Computed values

At the PBEsol on rescaled r²SCAN geometries level, a freestanding nanowire (growth direction [001], diameter 0.86 nm) of PdSi (#62) (24-atom Pd12Si12 repeat unit) (remark: partly reconstructed from the ideal cut) shows a N(EF) of 0.323 states/(eV atom). According to r²SCAN+rVV10 with HSE06 band edges, interstitial O in Bi3SbTe6 (R-3m) (an ordered alloy) (remark: a charge may not be stable; a lower state may be missing; this method missed its lab check) has a most positive stable charge of 0.00 e and a lowest stable net charge of -2 e. At the HSE06 level, Mn at the Ti position (Mn_Ti) in rutile TiO2 (#136) (Q = +1, S = 2, ~C1) (remark: a lower, rearranged state exists) shows a summed spin population Σρ(Mn) of 2.86 electrons, a summed spin population Σρ(O) of 1.15 electrons and a summed spin population Σρ(Ti) of -0.01 electrons. At the PBEsol level, a single Mn adatom on monolayer WS2 (remark: the same calculation in r2SCAN+rVV10 missed its lab check on metal adatoms; functionals disagree on its spin) shows an adatom adsorption energy E_ads (gas-phase atom as zero, negative if bound) of -1.236 eV. According to r2SCAN, Co diffusing interstitially in Si2N2O (#36) (path: the lowest for long-range travel along one line, charge 0) (remark: a rival form or path lies close; the supercell may bias an open shell's anisotropy; not checked against measurements) has a lowest principal value of the migration dipole tensor, P_saddle − ⟨P_ground⟩ with the ground state averaged over its orientations (positive when it dilates the lattice) of -2.1 eV, a second-largest eigenvalue of the migration dipole tensor P_sad − ⟨Pgs⟩, ground state averaged over its orientations, positive sign for dilation of 0.4 eV and a max. principal value of the migration dipole tensor, transition state minus orientational average of the ground state (> 0 for expansion) of 2.9 eV. According to HSE06 on r²SCAN geometries, a Ga atom (bonded to 4 O; 3.34 Å from the defect) (the lower in coupling of 2 such) at an O vacancy (charge +2; the missing O was bonded to 2 In and 1 Ga; nearest metals In at 2.3 Å, In at 2.3 Å, Ga at 3.2 Å, Ga at 3.3 Å and Ga at 3.3 Å) in In-Ga-Zn oxide (amorphous, 1:1:2 metal atomic ratio) (remark: such values missed their lab check; a learned potential made the glass; includes a lasting rearrangement of the glass) has a NQCC C_Q for Ga-71 of 13.6 MHz. According to transition-state theory on r²SCAN+rVV10 with RPBE's prefactor, an isolated Mg adatom at the A-type step (square microfacet) of Ni(111) (remark: this method missed its lab check on barriers; only a scale, as the barrier is under 3 kT) has a hopping rate per path along the step edge, at its foot, at 400 °C of 2.4e+11 s⁻¹. At the rev-vdW-DF2 level, CH2 on Ir(111) with 1.9 preadsorbed MeCp ligands per nm² (cell cross-section 1.61 nm^2) (remark: an adsorbed state may be short-lived) shows a shortest C-Ir distance (adsorbate C, surface Ir) of 2.08 angstrom and a length of the C–H bond in the adsorbed state of 1.10 angstrom. According to DD-PBE0 on HSE06 geometries, Si at the Al position adjacent to S at the N position (Si_Al–S_N) in AlN (q = +1, S = 1/2, approximate Cs symmetry) has a summed spin population Σρ(Al) of 0.26 electrons, a summed spin population Σρ(N) of 0.36 electrons, a summed spin population Σρ(S) of 0.01 electrons and a summed spin population Σρ(Si) of 0.38 electrons. At the r2SCAN level, rutile GeO2 (P42/mnm) with H at 1.04% of the O positions and a dopant density of 7.5 × 10²⁰ /cm³ (periodically doped with neutral impurities, r2SCAN cell parameters from before doping, excluding SOC) (remark: the same calculation in HSE06 missed its lab check) shows a computed Δ(EC − EV) on doping for the host-like band edges of 0.130 eV. According to rev-vdW-DF2, SiH3SiHSiH3 at Si-terminated WSi2(112) (tetragonal polymorph) precovered by 9.6 CO per nm² (cell cross-section 1.24 nm^2) (remark: the surface itself rearranges; the layer rearranges into a lower form than its reference; the layer has a lower arrangement that the search missed; the search may have missed a lower arrangement of the layer; may include a further rebuilding of the surface; the layer is metastable) has a shortest Si-Si bond length at the adsorbate/surface interface of 2.42 angstrom, a maximum Si–H bond distance in the adsorbate of 1.50 angstrom and a d_max(Si-Si) within the adsorbate of 2.36 angstrom. According to LAK on r²SCAN geometries, an O atom (bonded to 3 Ga and 1 Zn; to 3 Ga without the defect; 2.80 Å from the defect) at an O vacancy (charge +2; the missing O was bonded to 2 Ga and 1 Zn; nearest metals Ga at 1.9 Å, Ga at 2.0 Å, Zn at 2.0 Å, Zn at 3.2 Å and Ga at 3.3 Å) in Ga-Zn-O in the amorphous phase (Ga:Zn at. ratio 2:1) (remark: such values missed their lab check; a learned potential made the glass; includes a lasting rearrangement of the glass; the sign means little, as η is near 1) has a nuclear quadrupole coupling constant C_Q of ¹⁷O of 2.54 MHz.